First-principles data

We ran rev-vdW-DF2 on a 2D sheet of alpha-germanium selenide (thickness of 3 layers) and found that its mean nearest-neighbour (NN) spacing is 2.567 Å, its distance between the outermost atomic planes is 13.69 Å and its mean layer spacing is 5.546 Å.
When the (001) surface of GeSiO4 (P21) (14.0 Å film) is calculated with GGA-PBEsol, the mean nearest-neighbour (NN) spacing is 1.660 Å, the film thickness t from the outermost nuclear positions is 13.61 Å and the minimum interatomic distance is 1.630 Å.
When a neutral vacant boron site in BAl5N6 (R3, No. 146) (cell size N_atoms = 48) is calculated with GGA-PBE, the avg. 1NN radial relaxation around the defect (+ outward, − inward) is 0.372 Å and the largest host-atom relaxation distance is 0.443 Å.
We ran GGA-PBE on tin at the bismuth position in LaBi2O4Br (P4/mmm, No. 123) (Sn doping level: 25%) and found that its a is 4.000 Å, its cell parameter along the c axis is 9.389 Å, its mean distance between the dopant and its 4 nearest neighbours is 2.176 Å and its change in cell volume per atom is -1.569 %.
We ran PBE+D3(BJ) on a 2D sheet of Bi2Sb2Te5Se (remark: doubtful: it includes the strain energy of another functional's geometry) and found that its heat of formation is -0.1 eV per atom.
We ran GGA-PBE on the (010) face of Nb2SC (Imm2, No. 44) (4.8 Å thick layer) and found that its DOS within ~0.2 eV of E_F is 0.692 states/eV per atom.
When Co3NiAl4 (Im-3m, No. 229) is calculated with DFT-LDA (remark: doubtful), the average volume per atom is 11 A^3/atom.
When Cl substituting for Se in PdTeSe (P3m1) (1 in 9) is calculated with rSCAN (remark: doubtful: it includes the strain energy of another functional's geometry), the substitution energy is -0.3 eV.
When InGa2AlO6 (R3, No. 146) is calculated with HSE06@PBE, the computed largest E_g near the Fermi energy is 4.309 eV and the computed HOMO-LUMO energy gap ΔE_HL is 4.309 eV.
When Mg2Zn2SnSiO8 (Imm2, No. 44) is calculated with AM05, the average volume per atom is 11 A^3/atom.
When carbon at the nitrogen position (site 4 of 4) in α-silicon nitride (substituted fraction x = 1/16) is calculated with GGA-PBE, the net spin magnetic moment per cell is 1 Bohr magnetons and the maximum site-projected spin moment is 0.388 Bohr magnetons.
When the (11-20) face of ordered In0.5Al0.5N (P3m1, No. 156) (8.3 Å thick layer) is calculated with GGA-PBE, the specific surface energy is 1.3 J m-2.
We ran PBE+D3(BJ) on a 2D sheet of rhombohedral bismuth selenide (1 layer thick) and found that its mean nearest-neighbour (NN) spacing is 2.899 Å, its distance between the outermost atomic planes is 7.045 Å and its a is 4.117 Å.
We ran r2SCAN meta-GGA on N substituting for O (next to 1 Ge and 2 Hf) in HfGeO4 (Cmmm) (25% N) and found that its net spin magnetic moment per cell is 1 Bohr magnetons and its maximum site-projected spin moment is 0.580 Bohr magnetons.
When ordered Hf0.5Ti0.5S2 (Cmmm, No. 65) is calculated with GGA-PBEsol, the heat of formation is -1.3 eV per atom.
We ran rev-vdW-DF2 on Co4CuSi7 (P-43m, No. 215) and found that its computed band gap is 0.0 eV.
We ran GGA-PBE on a 2D sheet of SnSeS and found that its mean in-plane stiffness (2D Young's modulus) is 60.78 N/m.
We ran GGA-PBEsol on MgFeF4 (Cmmm, No. 65) (remark: without LO-TO splitting) and found that its top zone-centre optical mode is 502 cm^-1.
We ran SevenNet-l3i5 (machine-learned potential) on a neutral vacant aluminum site in ordered Ga0.5Al0.5N (R-3m, No. 166) (32-atom supercell, referenced to the pure elements) and found that its ΔE_f is 6.5 eV.
When the (010) face of In4Sn (C2/m, No. 12) (7.1 Å thick layer) is calculated with DFT-LDA (remark: doubtful: it includes the strain energy of another functional's geometry), the specific surface energy is 0.6 J m-2.
When the (100) face of CuSeS (Pca2_1, No. 29) (6.0 Å thick layer) is calculated with GGA-PBE, the specific surface energy is 0.2 J m-2.
We ran HSE06@PBE on a neutral vacant selenium site in ordered ZnS0.75Se0.25 (P3m1, No. 156) (cell size N_atoms = 32) and found that its computed largest E_g near the Fermi energy is 1.974 eV and its computed HOMO-LUMO energy gap ΔE_HL is 1.974 eV.
We ran GGA-PBEsol on neutral yttrium on the mercury site in Y3Hf3CoHg2 (Amm2, No. 38) (cell size N_atoms = 27) and found that its DOS within ~0.4 eV of E_F is 1.116 states/eV per atom.
When a sheet of V2CO2 is calculated with GGA-PBEsol, the DOS within ~0.4 eV of E_F is 0.696 states/eV per atom, the spin polarization ratio near the Fermi energy is 24.16 % and the maximum site-projected spin moment is 0.361 Bohr magnetons.